With PBEsol+DMFT at 600 K, paramagnetic, we obtain for K3Na2Sr3Nb4Mo4O24 (C2) (double counting: following, bands: pbesol, kelvin: 600) a paramagnet's gap by DMFT of 0.0 eV, a mass enhancement by DMFT of 1.60, an electronic heat capacity coefficient γ by DMFT, per formula unit of 72.3 mJ/(mol K²), a paramagnet's largest lasting local moment along one axis by DMFT of 0.70 μB and a largest instantaneous local moment along one axis by DMFT of 1.78 μB.
Calculations on MgCoC (P2/m) with r2SCAN meta-GGA yield a density of 3.54 g/cm³, an energy above competing phases of 69 meV/atom, a cohesive energy of 4.61 eV/atom and a states at Fermi level of 0.42 per eV per atom.
Calculations on CuFeInO4 (Cm) with r2SCAN+U yield a net magnetic moment of 0.00 μB per atom.
Calculations on Fe5Nb2Zr (#160) with r2SCAN meta-GGA yield a net magnetic moment of 1.25 μB per atom.
With r2SCAN+rVV10, we obtain for the (101) facet of Nb4AuAgBr4F24 (#2) a surface energy of 0.17 J/m².
Calculations on the (100) surface of Cs8CrO5(N3)3F (P1) (no spin) with r2SCAN+rVV10 (remark: perhaps lowered by a distortion) yield a surface energy of 0.33 J/m².
Calculations on In2Ge (P-3) with r2SCAN meta-GGA yield a density of 6.57 g/cm³, a cohesive energy of 2.86 eV/atom and a states at Fermi level of 0.32 per eV per atom.
With r2SCAN meta-GGA, we obtain for WHfPa (#156) a formation energy of 0.22 eV per atom.
Calculations on AlZn2AgTe4 (#121) with r2SCAN+rVV10 yield a net magnetic moment of 0.00 μB per atom.
Calculations on Re2LaKO6 (#31) with HSE06 hybrid DFT yield a net magnetic moment of 0.00 μB per atom.
With r2SCAN meta-GGA, we obtain for SnGaV2 (#123) a density of 7.17 g/cm³, an energy above competing phases of 149 meV/atom, a cohesive energy of 3.93 eV/atom and a states at Fermi level of 0.52 per eV per atom.
With DFT (PBEsol), we obtain for the (110) facet of BeV4C4 (#87) a surface energy of 1.94 J/m².
With r2SCAN+rVV10, we obtain for Ti8K7Te16 (#166) (remark: the magnetic order is undecided) a largest atomic moment of 0.87 μB, a magnetisation of 0.09 T, a size of the spin polarisation at Fermi level of 100 % and a lead of parallel spins over the best other order of 0.0 meV per magnetic atom.
Calculations on Ni2Pd3 (I4/mmm) with r2SCAN meta-GGA yield a shear modulus of 70 GPa and a Young's modulus of 188 GPa.
With r2SCAN meta-GGA, we obtain for NaSbF6 (#148) a shear modulus of 10 GPa and a Young's modulus of 21 GPa.
Calculations on ordered Rb0.5K0.5S (#189) with HSE06 hybrid DFT yield a calculated band gap of 2.66 eV.
Calculations on Mn2W5B6 (#38) with r2SCAN meta-GGA yield a shear modulus of 191 GPa and a Young's modulus of 468 GPa.
With r2SCAN+U, we obtain for Cu3MnGa2Rh2O9 (P-6m2) (remark: the magnetic order is undecided) a largest atomic moment of 2.94 μB and a magnetisation of 0.00 T.
With r2SCAN+rVV10, we obtain for WIrSe5 (#2) a formation energy of -0.39 eV per atom.
Calculations on CuO (P42/mmc) with r2SCAN+U (remark: not an altermagnet) yield a spin polarisation of a current along its best direction of 0.00 %, a largest altermagnetic splitting of 0.00 eV and a mean altermagnetic splitting of 0.000 eV.
With HSEsol, we obtain for SrGe2VO6 (#15) a largest atomic moment of 2.22 μB, a magnetisation of 0.00 T and a lead of parallel spins over the best other order of -41 meV per magnetic atom.
With SCAN, we obtain for Nb2MnO3 (#123) a net magnetic moment of 0.00 μB per atom.
Calculations on ThCN (#12) with r2SCAN meta-GGA yield a bulk modulus of 106 GPa.
Calculations on CrRu4Ga2Al (R-3m) with r2SCAN meta-GGA yield a bulk modulus of 220 GPa.